{"compound": "tetragonal Na2TlPTe4", "space_group": "I-42m, no. 121", "method": "SevenNet-l3i5 (machine-learned potential)", "remark": "doubtful: it relaxed to a cell whose proportions differ from the given one's by over 8%", "volume [Å³/atom]": 34.3}